DFT results

crystal & space group & case & method & distance between the Ta-N neighbours that the load stretches most (at 10% compressive strain) [Å] & distance between the Ta-N neighbours that the load stretches most (at 12% compressive strain) [Å] & distance between the Ta-N neighbours that the load stretches most (at 14% compressive strain) [Å] & distance between the Ta-N neighbours that the load stretches most (at 16% compressive strain) [Å] & distance between the Ta-N neighbours that the load stretches most (at 18% compressive strain) [Å] & distance between the Ta-N neighbours that the load stretches most (at 20% compressive strain) [Å] \\
\hline
NTa & P6̄m2 & WC structure, under uniaxial compressive stress along [21̄1̄0] & r2SCAN & 2.257 & 2.262 & 2.267 & 2.273 & 2.278 & 2.283 \\